Calculated properties

transition state of the gas-phase protolysis SiF(CH3)2(N(CH3)2) + HF → SiF2(CH3)(N(CH3)2) + CH4, along the singlet reaction coordinate by ωB97X-D3(BJ) → length of the forming H–C bond 1.32 Å, forming-bond H-C Mayer BO 0.47
α-cristobalite SiO2(101) with 4.9 single silanols per nm², band of the bend of OH bonded to Si (the higher in wavenumber of 2 such; one mode per cell) at the reacting site before the step O-Ru(C5H5)* + H2O + H2O → O-Ru(OH)* + CpH + H2O (earlier: RuCp2 binds at O-H and loses Cp as CpH), 1.6 nm² cell by r2SCAN+rVV10 (remark: not checked against measurements) → infrared intensity I_⊥ (per cell, field perpendicular to the surface plane) 44 km/mol
adsorbed SiH3SiH2 on the mixed Co/Si-terminated (100) surface of CoSi with an ethylcyclopentadienyl (EtCp) precoverage of 1.9 per nm², lateral cell area: 1.56 nm² by rev-vdW-DF2 (remark: this method missed its lab check on clean surfaces; the clean surface's cell may differ in width) → adsorption energy difference from the bare surface (positive if weaker) -0.02 eV
pristine NiAl (110) facet, surface Al atom (bonded to 6 Ni and 3 Al, and to Cl and W of the adsorbate; 0.1 Å above the adsorbate-free surface's top heavy atom) beside intact adsorbed WCl6, 1.08 nm⁻² coverage by PBEsol ΔSCF on r2SCAN+rVV10 geometries (remark: its lab check passed, but had no case like this; partly dissociated, with a bond stretched by over 18%; may be in another magnetic state; its calibration, in a metal, may not carry over; at best metastable, as a reacted form is lower) → Al 2p3/2 binding energy (referenced to the Fermi level, calibrated to one measured line) 72.83 eV
pristine InAs (110) facet, surface In atom (bonded to 3 As, and to O of the adsorbate; 0.2 Å below the adsorbate-free surface's top heavy atom) beside the adsorbed product of the step H2O → OH* + H* (H2O dissociates at a bond to H), 0.64 nm⁻² coverage by r2SCAN+rVV10 (remark: the product may have lower forms) → length of the shortest indium–arsenic bond 2.61 Å, max. In-As bond distance 2.76 Å, In–O(ads) bond length 2.01 Å
reaction N2H4* → 2 NH2* on Ru(10-15) precovered with 1.2 dmbd per nm², 1.69 nm² cell, dmbd: 2,3-dimethylbutadiene by rev-vdW-DF2 (remark: this method missed its lab check on clean surfaces' barriers; any barrier to entering the layer is left out) → saddle-point energy with respect to the gaseous reactant -1.44 eV
gaseous ZnMe(iPr), name: isopropyl(methyl)zinc by binary-encounter-Bethe (BEB) theory on Hartree-Fock orbitals with an ωB97M-V threshold (remark: this method missed its lab check) → maximum of the total ionization cross section σ_ion(E) for electron collisions 14.2 Å²
gaseous Ni(OH), name: hydroxonickel by G0W0@ωB97X-D3(BJ)//ωB97X-D3(BJ) (remark: not checked against measurements) → ionization energy of occupied level 7, counted from the highest, degenerate levels grouped 10.1 eV, ionization energy of occupied level 8, counted from the highest, degenerate levels grouped 10.4 eV, ionization energy of occupied level 9, counted from the highest, degenerate levels grouped 11.4 eV, ionization energy of occupied level 10, counted from the highest, degenerate levels grouped 11.9 eV, ionization energy of occupied level 11, counted from the highest, degenerate levels grouped 12.2 eV, ionization energy of occupied level 12, counted from the highest, degenerate levels grouped 15.1 eV
MoP in P-6m2, F trapped at a vacancy of Mo by RPBE on rescaled r2SCAN geometries (remark: not checked against measurements) → common logarithm of the vacancy content per matrix atom that puts half of the F in F–vacancy complexes at 100 °C -29.3, common logarithm of the vacancy content per matrix atom that puts half of the F in F–vacancy complexes at 400 °C -16.7, common logarithm of the vacancy content per matrix atom that puts half of the F in F–vacancy complexes at 800 °C -10.9
α-Al2O3(1-102) covered by 4.1 terminal OH and 4.1 bridging OH groups per nm², etch step HF(g) → F (on 1 Al) + H (on 1 O) (HF splitting its H-F bond, starting over Al and O), 1.22 nm² slab model by r2SCAN+rVV10 (remark: not checked against measurements; no saddle was found) → activation energy barrier with the start of the path taken as zero 0.00 eV
bare monoclinic ZrO2(-111), surface Zr atom (bonded to 6 O, and to F of the adsorbate; 1.4 Å below the adsorbate-free surface's top heavy atom; one of 2 alike) beside intact adsorbed SiF4, coverage 0.75 per nm² by r2SCAN ΔSCF on r2SCAN+rVV10 geometries (remark: its lab check passed, but had no case like this; at best metastable, as a reacted form is lower; less sure for a transition metal in a compound) → ΔE_B(Zr 3d5/2) relative to the substrate line 0.18 eV, Zr 3d5/2 CLS in the initial-state approximation, relative to the substrate peak 0.08 eV, final-state component of the Zr 3d5/2 CLS (referenced to the substrate line) 0.10 eV
HfZrO4 in Pc, Al on Hf's site next to W on Hf's site, an ordered alloy, in its lowest form at each charge by HSE06 hybrid DFT (remark: the supercell may bias an open shell's anisotropy; not checked against measurements) → minimum eigenvalue of the elastic dipole tensor P(q = -1), electron chemical potential at the VBM (positive for a defect that expands the host) -10.2 eV, P_2 (principal elastic dipole components ordered P_1 ≤ P_2 ≤ P_3, positive = expansive), q = -1, E_F = E_VBM -9.2 eV, highest principal component of the elastic dipole tensor, P_max (charge state -1, Fermi level at the valence band maximum, positive for expansion of the host) -1.6 eV
vapor-phase conversion of Ti(CH3)Cl3 to Ti((CH3)3CNH)(CH3)Cl2 by protonolysis with (CH3)3CNH2 (byproduct HCl) by ωB97M-V//ωB97X-D3(BJ) (remark: this method missed its lab check on transition metals' reaction enthalpies) → H(products) − H(reactants) at 298 K 53.1 kJ/mol, ΔG_r at 1 bar and 100 °C 60.9 kJ/mol, ΔG_r at 1 bar and 200 °C 63.6 kJ/mol, ΔG_r at 1 bar and 300 °C 66.3 kJ/mol, ΔG_r at 1 bar and 400 °C 69.0 kJ/mol
zinc-blende aluminium arsenide in F-43m, substitutional Ge on the As site, charge state +1, 2 unpaired electrons, free-carrier scattering neglected, defect concentration 1 × 10²⁰ cm⁻³ by HSE06 (partly with r2SCAN force constants) + T-matrix and Boltzmann transport (remark: the same calculation in r2SCAN missed its lab check on dopants that give free carriers; leaves out scattering by the defect's spin or reorientation; rough, as its electronic state depends on the k-points) → κ_L (300 K, defect mass perturbation only) 99.8 W m-1 K-1
O vacancy near the interface of HfO2 on SiO2 on Si(110), 0.1 Å into the amorphous HfO2 from interface 2, the first interface of SiO2 with HfO2, total charge +1, reaction: H in the O vacancy → the vacancy + H on a nearby anion by r2SCAN + transition-state theory with a kT/h prefactor (remark: one path at one site in one model; an end point may not be fully relaxed; not checked against measurements) → lg(k_f/s⁻¹), ZPE-corrected, at 125 °C -30.1, lg(k_f/s⁻¹), ZPE-corrected, at 400 °C -12.3
amorphous ternary oxide containing gallium and zinc in a mole ratio of 5 to 1, O atom (of those within 4 Å) whose 1s level changes most at an O vacancy (charge +2) by r2SCAN meta-GGA (remark: such values missed their lab check; a learned potential made the glass; some sites include a lasting rearrangement of the glass) → mean magnitude of the ¹⁷O quadrupolar coupling constant C_Q over 35 sites 5.36 MHz, unsigned ¹⁷O QCC (C_Q), min. over 35 sites 2.42 MHz, max abs(C_Q) of ¹⁷O over 35 sites 7.43 MHz, 1σ variation over 35 sites in the unsigned ¹⁷O NMR quadrupolar coupling C_Q 1.38 MHz, ¹⁷O NMR quadrupolar coupling magnitude abs(C_Q), averaged over the 6 sites with 2 O–Ga and 1 O–Zn bonds each 5.58 MHz, mean ¹⁷O abs(C_Q), 20 sites bonded to 3 Ga 6.13 MHz
LuAlSi in Cmcm by RPBE + Boltzmann transport (remark: the same calculation in r2SCAN missed its lab check) → a-axis phonon-limited resistivity at 673 K 28.5 micro-ohm cm, b-axis phonon-limited resistivity at 673 K 69.0 micro-ohm cm, electron-phonon resistivity at 673 K along [001] 37.6 micro-ohm cm, phonon-limited electrical resistivity at 673 K, averaged over directions 39.4 micro-ohm cm
tungsten monocarbide in P-6m2, cleavage fracture on (01-12) planes, WC-type lattice, fracture surfaces ending in C and W respectively, their top layers 0.41 Å apart in the bulk by r2SCAN meta-GGA → number of broken bonds per unit area 35.6 per nm², longitudinal elastic constant normal to the plane 916 GPa
fluorite calcium difluoride, interstitial H, charge -1, Oh symmetry, atom: the defect's H, with 8 F and 4 Ca as neighbours by r2SCAN meta-GGA → largest eigenvalue of the on-site force-constant matrix (all other atoms held fixed) 3.31 eV/Å², on-site IFC (intermediate axis, other atoms fixed) 3.24 eV/Å², self-force constant along the softest principal axis with the rest of the lattice frozen 3.20 eV/Å², decrease in harmonic zero-point energy on replacing hydrogen with deuterium 50 meV
O interstitial in amorphous In-Zn-O (In:Zn = 1:3), at a site where it rests at charge 0 as a peroxide ion, with O bonded to Zn at 1.94 Å, Zn at 2.09 Å, In at 2.42 Å, and O bonded to Zn at 2.01 Å, In at 2.16 Å, Zn at 2.50 Å, Fermi level at the conduction band minimum, against ½O2 by r2SCAN meta-GGA (remark: a learned potential made the glass; not checked against measurements, and a related check on crystals missed; one site in one model) → defect formation energy, q = -2 0.14 eV
H interstitial in amorphous In-Si-O (In:Si = 5:1), 155-atom cell, configuration 1 by HISS + transition-state theory with r2SCAN prefactors (remark: a learned potential made the glass; the activation energy is too high, to judge by measurements on In-Ga-Zn oxides) → activation energy of diffusion for the defect in the +1 charge state, 100–400 °C 1.25 eV, log10 of the frequency factor D_0 for diffusion in cm²/s, charge +1, 100–400 °C -0.9
a-InGaZnO (In:Ga:Zn = 3:2:1), O atom (neighbours Ga at 1.88 Å (which has 5 O), In at 2.08 Å (5 O), In at 2.10 Å (6 O)), undefected host, quenched structure no. 8, broadening width 1 eV, energies corrected to reproduce the experimental peak in ZnO by r2SCAN with a full core hole (remark: not checked against measurements; a learned potential made the glass) → cross section at the 1st of 4 maxima in the O K-edge NEXAFS spectrum 0.85 Mb, O K-edge absorption cross section at the 2nd of 4 peaks 0.79 Mb, O K-edge XANES intensity at the top of peak 3 of 4 (as a cross section) 0.79 Mb, O K-edge XAS peak cross-section (peak 4 of 4) 0.76 Mb
phosphorus-substituted GaN in the wurtzite structure at an anion-site concentration of 2.08%, monodomain state, Ga48PN47 cell at its equilibrium lattice parameters by r2SCAN meta-GGA (remark: not checked against measurements) → piezoelectric modulus e33 0.69 C/m², piezoelectric modulus e31 -0.39 C/m², piezoelectric modulus e15 -0.27 C/m², effective piezoelectric stress coefficient e31,f of a clamped film -0.55 C/m²
zinc-blende SiGe in F-43m, defect pair of substitutional Ga on the Si site and a Ge-site vacancy, atomically ordered alloy, net magnetization 1 μB/cell (q = 0), 2 μB/cell (q = -1) by HISS (remark: the same atoms are lower as another defect; the spin is unsure; this method missed its lab check) → (0/-) CTL above the VBM 0.56 eV, (0/-) CTL below the CBM 0.79 eV
an extra Ir atom in amorphous SiOₓ with x = 1.5, charge +3, Fermi level at mid-gap, mean over cells' lowest sites by PBEsol on r2SCAN geometries (remark: not checked against measurements; the glass is a bond-switching model) → solution energy with respect to elemental bulk Ir 6.56 eV, E_sol vs. isolated Ir atom -1.81 eV
4H-carborundum in P63mc, defect pair of substitutional S on the C site and substitutional S on the C site, 4H polytype, charge 0, on the C site with 4 Si at 1.89 Å and the C site with 4 Si at 1.88 to 1.90 Å, atom: Si with 2 C at 1.81 Å, 2 S at 2.12 to 2.54 Å and 2 Si at 2.43 to 2.44 Å, 2.1 Å from the defect by HSE06 ΔSCF on r2SCAN geometries (remark: such values missed their lab check; the frozen core may make Si's shifts 10 to 20% too large) → Si 2p binding energy shift with respect to the corresponding site in the pristine bulk -0.82 eV, Si 2p core-level shift with respect to the site-averaged pristine bulk value -0.80 eV
freestanding monolayer h-BN, one impact of a neutral 25 eV Cl atom, θ = 0°, impact parameters 0.71 Å to the topmost B and 0.73 Å to the topmost N, T = 0 K, depth z positive into the slab from the highest host atom, z < 0 above it by r2SCAN molecular dynamics (remark: one trajectory, not a mean) → E_kin of the projectile at 52.8 fs 0.83 eV, E_kin of the projectile at 93.8 fs 0.11 eV, E_kin of the projectile at 129.8 fs 1.15 eV, E_kin of the projectile at 161 fs 0.44 eV, E_kin of the projectile at 241.3 fs 0.26 eV, E_kin of the projectile at 283.2 fs 0.18 eV
wurtzite GaN with Gd on 33.3% of the cation sites, (0001) film at 0% biaxial strain, one quasi-random Ga32Gd16N48 cell, lowest unconstrained path found for polarization reversal in 48 formula units by HSE06 on r2SCAN+rVV10 geometries (remark: not checked against measurements) → polarization switching barrier 38.8 meV per formula unit
Zn-doped antipolar orthorhombic Pbca Hf0.5Zr0.5O2 with 3.12% Zn on the cation sites and 1.56% charge-compensating O vacancies on the O sites, 0% biaxial strain relative to the polar phase's (111) plane, lowest-energy orientation for this phase, one Zr16Hf15ZnO63 SQS cell by DFT-LDA (remark: not checked against measurements) → energy relative to the polar orthorhombic Pca2_1 film -10.0 meV per formula unit
a shorted capacitor of polar (Pca21) Hf0.5Zr0.5O2 (001) between RuAl(110) electrodes, 8 cation planes thick, ordered alloy, CsCl-type RuAl strained to fit the film, abrupt single-domain model, polarization counted from cubic fluorite, with 1/2 O added for each outermost cation at its top interface, at the bottom electrode by TASK on r2SCAN+rVV10 geometries (remark: the same calculation in r2SCAN+rVV10 missed its lab check; includes any change in the interface's bonding) → electron barrier with polarization pointing away from the electrode minus that with it pointing toward the electrode -0.10 eV
luzonite Ga3AlAs4, substitutional Nb on the Ga site, ordered alloy by G₀W₀@r2SCAN + r2SCAN relaxation energies (remark: less sure for a partly filled d or f shell; a charge may not be stable; not converged with the cell's size; not checked against measurements) → (2+/+) CTL above the VBM 0.20 eV
ZnSnO3 glass, reaction Zn-O + H2 → Zn-H + H-O of one molecule with one Zn-O bond, one representative bond, r = 2.07 Å, attacked atom Zn (neighbors O ×4), leaving atom O (neighbors Zn ×3, Sn ×1, angles to the bond 80°/109°/125°) by transition-state theory on r2SCAN+rVV10 (remark: not checked against measurements; a learned potential made the glass; other bonds change too; the search is unsure in glasses with a metal; reducing the cations instead may be far more favourable; the energy may include a settling of the glass; a higher saddle may lie on the way; no tunnelling or back reaction) → lg r at 400 °C (reaction frequency r per bond in s⁻¹, gas uptake equilibrated at 1 bar) -7.2, lg r at 900 °C (reaction frequency r per bond in s⁻¹, gas uptake equilibrated at 1 bar) -1.3